Calculated properties

r²SCAN gives ZnAl2S4 (P-42m, no. 111) a shear modulus of elasticity of 34.3 GPa, a Young modulus of 86.3 GPa, a Poisson's coefficient ν of 0.26, a mass density of 2.85 g cm⁻³, a B of 59.0 GPa and a universal elastic anisotropy (A_U) of 1.1. As measured, ZnAl2S4 (wurtzite, P63mc) has a density of 2.727 g/cm³ (calculated from lattice parameters).

r²SCAN gives Rb2ZnSi2O6 (C2221, no. 20) a shear modulus of elasticity of 34.5 GPa, a Young modulus of 86.5 GPa, a Poisson's coefficient ν of 0.25, a mass density of 3.89 g cm⁻³, a B of 54.5 GPa and a universal elastic anisotropy (A_U) of 0.73.

r²SCAN gives BiSc3(BO3)4 (R32, no. 155) a shear modulus of elasticity of 56.2 GPa, a Young modulus of 151 GPa, a Poisson's coefficient ν of 0.34, a mass density of 4.37 g cm⁻³, a B of 154 GPa and a universal elastic anisotropy (A_U) of 1.6.

r²SCAN predicts that beta-CaP2O6 has a shear modulus of elasticity of 33.9 GPa, a Young modulus of 84.7 GPa, a Poisson's coefficient ν of 0.25, a mass density of 2.86 g cm⁻³, a B of 56.5 GPa and a universal elastic anisotropy (A_U) of 0.10. As measured, CaP2O6 (P21/c) has a density of 2.872 g/cm³ (monoclinic, crystalline polyphosphate fibre). As measured, CaP2O6 (amorphous) has a Young's modulus of 55.3 GPa (293 K).